{"formula": "ScTlTe2", "sg": "No. 166", "xc": "PET-OMat-S (machine-learned potential)", "volume [Å³/atom]": 32}
{"formula": "ordered ZrGe0.5Si0.5O4", "sg": "No. 82", "case": "biaxial ε∥ = -1.5%, (110) plane", "xc": "rigid-ion Morse (force field)", "energy relative to the unstrained cell [meV/atom]": 6.585, "mean in-plane stress, positive in tension [GPa]": -6.917}